Calculated properties

hexagonal InCoAu in P63/mmc
functional: SevenNet-l3i5 (machine-learned potential)
E_f: 0.14 eV/atom

Sn3SSe5 in P3m1
functional: SevenNet-0 (machine-learned potential)
remark: doubtful: it includes the strain energy of another functional's geometry
E_f: -0.35 eV/atom

trigonal AlIn2Sb3 in P-3m1
functional: SevenNet-l3i5 (machine-learned potential)
E_f: 0.00 eV/atom

orthorhombic Mo3NbSe8 in Pmm2
functional: r2SCAN+D3(BJ)
E_f: -0.80 eV/atom

trigonal ordered Cd0.5Zn0.5O in P3m1
functional: PBEsol
E_f: -1.21 eV/atom

rhombohedral Ga2CoRe3V2 in R3m
functional: PBEsol
E_f: -0.11 eV/atom

Cs2Mn3TiF12 in R-3m
functional: PBE+U
E_f: -3.25 eV/atom

cubic SnNi4Zr in F-43m
functional: PBEsol
E_f: -0.43 eV/atom